Calculated properties

non-crystalline InGaZnO4 formed by cooling at 270 kelvin per picosecond, O atom (neighbours Ga at 1.86 Å (which has 5 O), Ga at 1.86 Å (3 O), Ga at 2.16 Å (5 O); 3.13 Å from the defect) at an O vacancy (charge 0; the missing O was bonded to 1 In and 2 Ga; nearest metals Ga at 1.4 Å, Ga at 1.5 Å, In at 2.3 Å, In at 3.3 Å and In at 3.7 Å), broadening width 1 eV, energies corrected to reproduce the experimental peak in ZnO
functional: LAK with a full core hole on r²SCAN geometries
remark: not checked against measurements; a learned potential made the glass; includes a lasting rearrangement of the glass
O K-edge absorption cross section at the 1st of 2 peaks: 1.01 Mb
O K-edge absorption cross section at the 2nd of 2 peaks: 0.89 Mb

amorphous InGaZnO_x (In/Ga/Zn molar ratio 3/1/2), O atom (neighbours Ga at 1.86 Å (which has 4 O), Ga at 1.89 Å (4 O), Ga at 1.98 Å (3 O); 3.29 Å from the defect) at an O vacancy (charge 0; the missing O was bonded to 2 In, 1 Ga and 1 Zn; nearest metals In at 1.7 Å, Ga at 1.8 Å, In at 2.7 Å, Zn at 2.7 Å and Ga at 3.6 Å), broadening width 1 eV, energies corrected to reproduce the experimental peak in ZnO
functional: r²SCAN with a full core hole
remark: not checked against measurements; a learned potential made the glass
O K-edge absorption cross section at the 1st of 3 peaks: 1.28 Mb
O K-edge absorption cross section at the 2nd of 3 peaks: 0.76 Mb
photoabsorption cross-section σ at the 3rd of 3 O K-edge peaks: 0.35 Mb

amorphous gallium zinc oxide with an atomic Ga:Zn ratio of 2:1, O atom (neighbours Ga at 1.97 Å (which has 4 O), Zn at 1.97 Å (4 O), Zn at 2.10 Å (4 O), Zn at 2.11 Å (4 O); 3.89 Å from the defect) at an O vacancy (charge 0; the missing O was bonded to 3 Ga; nearest metals Ga at 1.6 Å, Ga at 1.7 Å, Zn at 3.4 Å, Zn at 3.4 Å and Ga at 3.5 Å), broadening width 1 eV, energies corrected to reproduce the experimental peak in ZnO
functional: r²SCAN with a full core hole
remark: not checked against measurements; a learned potential made the glass; includes a lasting rearrangement of the glass
O K-edge absorption cross section at the 1st of 2 peaks: 1.62 Mb
O K-edge absorption cross section at the 2nd of 2 peaks: 0.46 Mb

amorphous indium zinc oxide with an atomic In:Zn ratio of 2:1, O atom (of a hydroxyl; neighbours In at 2.22 Å (which has 6 O), In at 2.25 Å (6 O), In at 2.37 Å (6 O); H at 0.983 Å; 0.98 Å from the defect) at interstitial H (charge +1; as a hydroxyl; nearest metals In at 2.7 Å, In at 2.8 Å, Zn at 2.8 Å, In at 2.9 Å and In at 3.1 Å), broadening width 1 eV, energies corrected to reproduce the experimental peak in ZnO
functional: LAK with a full core hole on r²SCAN geometries
remark: not checked against measurements; a learned potential made the glass
O K-edge absorption cross section at the 1st of 2 peaks: 1.12 Mb
O K-edge absorption cross section at the 2nd of 2 peaks: 1.23 Mb

amorphous indium gallium oxide with an atomic In:Ga ratio of 3:1, O atom (neighbours Ga at 1.91 Å (which has 5 O), In at 2.07 Å (5 O), In at 2.17 Å (5 O); 2.17 Å from the defect) at an O vacancy (charge 0; the missing O was bonded to 3 In and 1 Ga; nearest metals In at 1.8 Å, In at 2.0 Å, Ga at 2.1 Å, In at 2.7 Å and Ga at 3.7 Å), broadening width 1 eV, energies corrected to reproduce the experimental peak in ZnO
functional: r²SCAN with a full core hole
remark: not checked against measurements; a learned potential made the glass; it may ionize in a larger cell
O K-edge absorption cross section at the 1st of 4 peaks: 0.82 Mb
O K-edge absorption cross section at the 2nd of 4 peaks: 0.77 Mb
photoabsorption cross-section σ at the 3rd of 4 O K-edge peaks: 0.73 Mb
photoabsorption cross-section σ at O K-edge peak 4 of 4: 0.28 Mb

amorphous InGaZnO_x (In/Ga/Zn molar ratio 3/1/1), O atom (neighbours Ga at 1.88 Å (which has 4 O), Zn at 2.14 Å (4 O), In at 2.14 Å (5 O), In at 2.18 Å (6 O); 2.6 Å from the defect) at an O vacancy (charge 0; the missing O was bonded to 2 In and 2 Zn; nearest metals Zn at 1.4 Å, Zn at 1.5 Å, In at 2.4 Å, In at 2.6 Å and Zn at 3.6 Å), broadening width 1 eV, energies corrected to reproduce the experimental peak in ZnO
functional: LAK with a full core hole on r²SCAN geometries
remark: not checked against measurements; a learned potential made the glass
O K-edge absorption cross section at the 1st of 2 peaks: 1.17 Mb
O K-edge absorption cross section at the 2nd of 2 peaks: 0.78 Mb

amorphous InGaZnO_x (In/Ga/Zn molar ratio 2/3/1), O atom (neighbours Ga at 1.89 Å (which has 4 O), Zn at 2.11 Å (5 O), In at 2.19 Å (6 O), In at 2.43 Å (5 O)), quenched structure 5, no defects, broadening of 1 eV, energy axis shifted so the ZnO peak matches experiment
functional: LAK with a full core hole on r²SCAN geometries
remark: not checked against measurements; a learned potential made the glass
O K-edge absorption cross section at the 1st of 3 peaks: 0.87 Mb
O K-edge absorption cross section at the 2nd of 3 peaks: 0.76 Mb
photoabsorption cross-section σ at the 3rd of 3 O K-edge peaks: 0.62 Mb

amorphous In-Ga-Zn oxide (In:Ga:Zn = 2:1:3), O atom (neighbours Ga at 1.89 Å (which has 4 O), Zn at 1.95 Å (5 O), Zn at 1.96 Å (4 O), In at 2.18 Å (6 O)), defect-free, quenched sample 4, 1 eV broadening, energy scale calibrated to ZnO's measured peak
functional: r²SCAN with half a core hole
remark: not checked against measurements; a learned potential made the glass
O K-edge absorption cross section at the 1st of 3 peaks: 1.02 Mb
O K-edge absorption cross section at the 2nd of 3 peaks: 1.07 Mb
photoabsorption cross-section σ at the 3rd of 3 O K-edge peaks: 1.03 Mb

amorphous indium gallium oxide with an atomic In:Ga ratio of 2:1, O atom (neighbours Ga at 1.86 Å (which has 4 O), Ga at 1.89 Å (6 O), In at 2.17 Å (6 O)), quenched structure 8, no defects, broadening of 1 eV, energy axis shifted so the ZnO peak matches experiment
functional: r²SCAN with a full core hole
remark: not checked against measurements; a learned potential made the glass
O K-edge absorption cross section at the 1st of 2 peaks: 1.21 Mb
O K-edge absorption cross section at the 2nd of 2 peaks: 0.82 Mb

amorphous gallium zinc oxide with an atomic Ga:Zn ratio of 1:5, O atom (neighbours Zn at 1.94 Å (which has 4 O), Zn at 2.01 Å (4 O), Zn at 2.02 Å (4 O), Zn at 2.03 Å (4 O)), quenched structure 4, no defects, broadening of 1 eV, energy axis shifted so the ZnO peak matches experiment
functional: LAK with a full core hole on r²SCAN geometries
remark: not checked against measurements; a learned potential made the glass
O K-edge absorption cross section at the 1st of 4 peaks: 1.06 Mb
O K-edge absorption cross section at the 2nd of 4 peaks: 0.58 Mb
photoabsorption cross-section σ at the 3rd of 4 O K-edge peaks: 0.54 Mb
photoabsorption cross-section σ at O K-edge peak 4 of 4: 0.44 Mb

amorphous indium zinc oxide with an atomic In:Zn ratio of 1:2, O atom (neighbours In at 2.09 Å (which has 5 O), In at 2.13 Å (6 O), In at 2.27 Å (6 O), Zn at 2.30 Å (5 O)), quenched structure 2, no defects, broadening of 1 eV, energy axis shifted so the ZnO peak matches experiment
functional: LAK with a full core hole on r²SCAN geometries
remark: not checked against measurements; a learned potential made the glass
O K-edge absorption cross section at the 1st of 3 peaks: 1.12 Mb
O K-edge absorption cross section at the 2nd of 3 peaks: 0.64 Mb
photoabsorption cross-section σ at the 3rd of 3 O K-edge peaks: 0.59 Mb

amorphous indium zinc oxide with an atomic In:Zn ratio of 1:5, O atom (neighbours Zn at 1.92 Å (which has 4 O), Zn at 1.98 Å (4 O), Zn at 2.01 Å (4 O), In at 2.25 Å (5 O)), quenched structure 1, no defects, broadening of 1 eV, energy axis shifted so the ZnO peak matches experiment
functional: r²SCAN with a full core hole
remark: not checked against measurements; a learned potential made the glass
O K-edge absorption cross section at the 1st of 2 peaks: 0.87 Mb
O K-edge absorption cross section at the 2nd of 2 peaks: 0.88 Mb

amorphous In-Ga-Zn oxide (In:Ga:Zn = 2:1:1), O atom (neighbours In at 2.15 Å (which has 5 O), In at 2.23 Å (5 O), In at 2.27 Å (6 O), In at 2.27 Å (6 O)), defect-free, quenched sample 7, 1 eV broadening, energy scale calibrated to ZnO's measured peak
functional: r²SCAN with half a core hole
remark: not checked against measurements; a learned potential made the glass
O K-edge absorption cross section at the 1st of 4 peaks: 1.23 Mb
O K-edge absorption cross section at the 2nd of 4 peaks: 0.90 Mb
photoabsorption cross-section σ at the 3rd of 4 O K-edge peaks: 0.87 Mb
photoabsorption cross-section σ at O K-edge peak 4 of 4: 0.44 Mb

amorphous Ga-Zn oxide (Ga:Zn = 1:1), O atom (of a hydroxyl; neighbours Ga at 1.83 Å (which has 4 O), Ga at 1.92 Å (5 O); H at 1.013 Å; 1.01 Å from the defect) at interstitial H (charge +1; as a hydroxyl; nearest metals Zn at 2.5 Å, Ga at 2.5 Å, Ga at 2.5 Å, Ga at 2.6 Å and Zn at 2.8 Å), 1 eV broadening, energy scale calibrated to ZnO's measured peak
functional: r²SCAN with half a core hole
remark: not checked against measurements; a learned potential made the glass; includes a lasting rearrangement of the glass
O K-edge absorption cross section at the 1st of 2 peaks: 1.02 Mb
O K-edge absorption cross section at the 2nd of 2 peaks: 1.31 Mb

amorphous InGaZnO_x (In/Ga/Zn molar ratio 1/4/1), O atom (neighbours In at 2.08 Å (which has 5 O), In at 2.12 Å (5 O), In at 2.12 Å (6 O); 2.32 Å from the defect) at an O vacancy (charge +2; the missing O was bonded to 3 In and 1 Ga; nearest metals In at 2.4 Å, In at 2.5 Å, In at 2.5 Å, Ga at 2.5 Å and Ga at 3.2 Å), broadening width 1 eV, energies corrected to reproduce the experimental peak in ZnO
functional: r²SCAN with a full core hole
remark: not checked against measurements; a learned potential made the glass; includes a lasting rearrangement of the glass
O K-edge absorption cross section at the 1st of 2 peaks: 1.41 Mb
O K-edge absorption cross section at the 2nd of 2 peaks: 0.72 Mb

amorphous gallium zinc oxide with an atomic Ga:Zn ratio of 1:2, O atom (neighbours Ga at 1.81 Å (which has 3 O), Ga at 1.85 Å (4 O), Zn at 1.92 Å (3 O); 2.54 Å from the defect) at an O vacancy (charge 0; the missing O was bonded to 3 Ga and 1 Zn; nearest metals Ga at 1.6 Å, Ga at 1.7 Å, Ga at 2.1 Å, Zn at 2.4 Å and Ga at 3.1 Å), broadening width 1 eV, energies corrected to reproduce the experimental peak in ZnO
functional: r²SCAN with half a core hole
remark: not checked against measurements; a learned potential made the glass
O K-edge absorption cross section at the 1st of 3 peaks: 1.25 Mb
O K-edge absorption cross section at the 2nd of 3 peaks: 0.57 Mb
photoabsorption cross-section σ at the 3rd of 3 O K-edge peaks: 0.53 Mb

amorphous InGaZnO_x (In/Ga/Zn molar ratio 3/2/1), O atom (neighbours Zn at 2.05 Å (which has 5 O), Ga at 2.09 Å (5 O), In at 2.23 Å (6 O), In at 2.26 Å (6 O)), quenched structure 1, no defects, broadening of 1 eV, energy axis shifted so the ZnO peak matches experiment
functional: r²SCAN with a full core hole
remark: not checked against measurements; a learned potential made the glass
O K-edge absorption cross section at the 1st of 3 peaks: 1.08 Mb
O K-edge absorption cross section at the 2nd of 3 peaks: 0.85 Mb
photoabsorption cross-section σ at the 3rd of 3 O K-edge peaks: 0.39 Mb

amorphous In-Ga-Zn oxide (In:Ga:Zn = 1:3:2), O atom (neighbours Ga at 1.94 Å (which has 4 O), Zn at 1.98 Å (4 O), Ga at 1.99 Å (6 O); 2.19 Å from the defect) at an O vacancy (charge 0; the missing O was bonded to 3 Ga; nearest metals Ga at 1.6 Å, Ga at 2.5 Å, Zn at 2.6 Å, Ga at 2.6 Å and Ga at 3.3 Å), 1 eV broadening, energy scale calibrated to ZnO's measured peak
functional: r²SCAN with half a core hole
remark: not checked against measurements; a learned potential made the glass
O K-edge absorption cross section at the 1st of 3 peaks: 1.14 Mb
O K-edge absorption cross section at the 2nd of 3 peaks: 0.91 Mb
photoabsorption cross-section σ at the 3rd of 3 O K-edge peaks: 0.90 Mb

amorphous InGaZnO_x (In/Ga/Zn molar ratio 1/3/6), O atom (neighbours Zn at 1.95 Å (which has 4 O), Zn at 1.99 Å (4 O), Zn at 2.01 Å (4 O), Zn at 2.11 Å (4 O)), quenched structure 6, no defects, broadening of 1 eV, energy axis shifted so the ZnO peak matches experiment
functional: LAK with a full core hole on r²SCAN geometries
remark: not checked against measurements; a learned potential made the glass
O K-edge absorption cross section at the 1st of 5 peaks: 1.20 Mb
O K-edge absorption cross section at the 2nd of 5 peaks: 0.99 Mb
photoabsorption cross-section σ at the 3rd of 5 O K-edge peaks: 0.41 Mb
photoabsorption cross-section σ at O K-edge peak 4 of 5: 0.40 Mb
photoabsorption cross-section σ at O K-edge peak 5 of 5: 0.43 Mb

amorphous indium zinc oxide with an atomic In:Zn ratio of 5:1, O atom (neighbours In at 2.19 Å (which has 5 O), In at 2.21 Å (5 O), In at 2.23 Å (6 O), In at 2.34 Å (5 O)), quenched structure 4, no defects, broadening of 1 eV, energy axis shifted so the ZnO peak matches experiment
functional: r²SCAN with half a core hole
remark: not checked against measurements; a learned potential made the glass
O K-edge absorption cross section at the 1st of 3 peaks: 1.20 Mb
O K-edge absorption cross section at the 2nd of 3 peaks: 1.00 Mb
photoabsorption cross-section σ at the 3rd of 3 O K-edge peaks: 0.70 Mb

amorphous In-Ga-Zn oxide (In:Ga:Zn = 4:1:1), O atom (neighbours Zn at 1.97 Å (which has 5 O), In at 2.05 Å (5 O), In at 2.13 Å (6 O)), defect-free, quenched sample 7, 1 eV broadening, energy scale calibrated to ZnO's measured peak
functional: r²SCAN with half a core hole
remark: not checked against measurements; a learned potential made the glass
O K-edge absorption cross section at the 1st of 2 peaks: 1.04 Mb
O K-edge absorption cross section at the 2nd of 2 peaks: 0.82 Mb

amorphous InGaZnO_x (In/Ga/Zn molar ratio 2/2/1), O atom (of a hydroxyl; neighbours In at 2.32 Å (which has 6 O), In at 2.34 Å (5 O), In at 2.35 Å (6 O); H at 0.989 Å; 0.99 Å from the defect) at interstitial H (charge +1; as a hydroxyl; nearest metals In at 2.7 Å, Zn at 2.9 Å, In at 3.0 Å, Zn at 3.0 Å and In at 3.0 Å), broadening width 1 eV, energies corrected to reproduce the experimental peak in ZnO
functional: r²SCAN with half a core hole
remark: not checked against measurements; a learned potential made the glass; includes a lasting rearrangement of the glass
O K-edge absorption cross section at the 1st of 3 peaks: 0.66 Mb
O K-edge absorption cross section at the 2nd of 3 peaks: 1.12 Mb
photoabsorption cross-section σ at the 3rd of 3 O K-edge peaks: 0.64 Mb

amorphous indium gallium oxide with an atomic In:Ga ratio of 1:2, O atom (neighbours Ga at 1.93 Å (which has 5 O), Ga at 2.04 Å (5 O), In at 2.28 Å (6 O), In at 2.32 Å (6 O)), quenched structure 4, no defects, broadening of 1 eV, energy axis shifted so the ZnO peak matches experiment
functional: r²SCAN with half a core hole
remark: not checked against measurements; a learned potential made the glass
O K-edge absorption cross section at the 1st of 3 peaks: 1.18 Mb
O K-edge absorption cross section at the 2nd of 3 peaks: 1.01 Mb
photoabsorption cross-section σ at the 3rd of 3 O K-edge peaks: 0.43 Mb

amorphous gallium zinc oxide with an atomic Ga:Zn ratio of 5:1, O atom (neighbours Ga at 1.91 Å (which has 5 O), Ga at 1.92 Å (5 O), Zn at 2.02 Å (5 O); 2.94 Å from the defect) at an O vacancy (charge 0; the missing O was bonded to 2 Ga and 2 Zn; nearest metals Ga at 1.5 Å, Ga at 1.7 Å, Zn at 2.5 Å, Zn at 2.6 Å and Ga at 3.3 Å), broadening width 1 eV, energies corrected to reproduce the experimental peak in ZnO
functional: LAK with a full core hole on r²SCAN geometries
remark: not checked against measurements; a learned potential made the glass
O K-edge absorption cross section at the 1st of 3 peaks: 1.09 Mb
O K-edge absorption cross section at the 2nd of 3 peaks: 0.62 Mb
photoabsorption cross-section σ at the 3rd of 3 O K-edge peaks: 0.72 Mb

amorphous indium zinc oxide with an atomic In:Zn ratio of 1:3, O atom (neighbours Zn at 1.90 Å (which has 4 O), Zn at 1.98 Å (4 O), Zn at 2.04 Å (4 O), Zn at 2.05 Å (5 O)), quenched structure 5, no defects, broadening of 1 eV, energy axis shifted so the ZnO peak matches experiment
functional: r²SCAN with a full core hole
remark: not checked against measurements; a learned potential made the glass
O K-edge absorption cross section at the 1st of 4 peaks: 1.12 Mb
O K-edge absorption cross section at the 2nd of 4 peaks: 0.59 Mb
photoabsorption cross-section σ at the 3rd of 4 O K-edge peaks: 0.51 Mb
photoabsorption cross-section σ at O K-edge peak 4 of 4: 0.44 Mb

amorphous Ga2O3, O atom (neighbours Ga at 1.83 Å (which has 4 O), Ga at 1.85 Å (5 O), Ga at 1.89 Å (5 O)), defect-free, quenched sample 7, 1 eV broadening, energy scale calibrated to ZnO's measured peak
functional: r²SCAN with a full core hole
remark: not checked against measurements; a learned potential made the glass
O K-edge absorption cross section at the 1st of 3 peaks: 1.03 Mb
O K-edge absorption cross section at the 2nd of 3 peaks: 0.92 Mb
photoabsorption cross-section σ at the 3rd of 3 O K-edge peaks: 0.53 Mb

amorphous InGaZnO_x (In/Ga/Zn molar ratio 2/1/2), mean spectrum of 8 random O atoms, quenched structure 5, no defects, broadening of 1 eV, energy axis shifted so the ZnO peak matches experiment
functional: r²SCAN with half a core hole
remark: not checked against measurements; a learned potential made the glass
cross-section at the top of the only O K-edge NEXAFS peak: 1.02 Mb

amorphous In-Ga-Zn oxide (In:Ga:Zn = 5:1:3), O atom (neighbours Zn at 1.90 Å (which has 4 O), In at 2.07 Å (5 O), In at 2.11 Å (5 O); 2.89 Å from the defect) at an O vacancy (charge +2; the missing O was bonded to 3 In and 1 Zn; nearest metals Zn at 2.1 Å, In at 2.5 Å, In at 2.6 Å, In at 2.8 Å and Zn at 3.1 Å), 1 eV broadening, energy scale calibrated to ZnO's measured peak
functional: r²SCAN with half a core hole
remark: not checked against measurements; a learned potential made the glass; includes a lasting rearrangement of the glass
O K-edge absorption cross section at the 1st of 4 peaks: 0.60 Mb
O K-edge absorption cross section at the 2nd of 4 peaks: 0.94 Mb
photoabsorption cross-section σ at the 3rd of 4 O K-edge peaks: 0.75 Mb
photoabsorption cross-section σ at O K-edge peak 4 of 4: 0.59 Mb